First-principles data

[rev-vdW-DF2] a single Bi adatom on bare MgO(100) (remark: the same calculation in r2SCAN+rVV10 missed its lab check on metal adatoms): energy change on adsorbing an isolated atom on the surface (negative if bound) = -0.526 eV
[GGA-PBEsol] single Ti atom adsorbed on the Pt(111) surface at a biaxial tensile strain of 3% (remark: the same calculation in r2SCAN+rVV10 missed its lab check on metal adatoms): energy change on adsorbing an isolated atom on the surface (negative if bound) = -7.712 eV
[RPBE] single W atom adsorbed on a pseudomorphic Re bilayer on Ru(0001) (remark: the same calculation in r2SCAN+rVV10 missed its lab check on metal adatoms; the added element's arrangement is assumed): energy change on adsorbing an isolated atom on the surface (negative if bound) = -5.834 eV
[GGA-PBEsol] magnesium adatom on tungsten (211) (remark: the same calculation in r2SCAN+rVV10 missed its lab check on metal adatoms): energy change on adsorbing an isolated atom on the surface (negative if bound) = -2.720 eV